Compound & System & Theory & Remark & Result \\
\hline
low quartz (O$_2$Si) & Ge$_{Si}$–F$_{i}$, charge 0, spin 1/2, about C1 symmetry, nucleus: O with 2 Si at 1.60 to 1.63 Å, 2.45 Å from the atom with the most spin & DD-PBE0 on HSE06 geometries & HSE06, which gave the structure, may spread the hole too far & isotropic ¹⁷O hyperfine constant A$_{iso}$ -1.07 MHz; b(¹⁷O) in A∥ = a + 2b -6.89 MHz; electric quadrupole interaction constant eQV_zz/h of O-17 -4.99 MHz; atomic spin population (Voronoi partitioning) 0.033 electrons \\
baddeleyite-type HfO$_2$ & Mg$_{Hf}$ defect, charge -1, spin 1/2, about C1 symmetry, nucleus: O with 2 Hf at 2.16 to 2.23 Å and 1 Mg at 2.17 Å, with the most spin & r2SCAN on HSE06 geometries & this charge is never the stable one; in a test radical the isotropic part was over 25% off the all-electron value & isotropic ¹⁷O hyperfine constant A$_{iso}$ -89.2 MHz; b(¹⁷O) in A∥ = a + 2b -115 MHz \\